Calculated properties

double perovskite Ca2CoWO6(001) surface, outermost layer Ca2O2, subsurface 2 O, from the bulk band edges by HSE06 → valence band maximum below the vacuum level 4.75 eV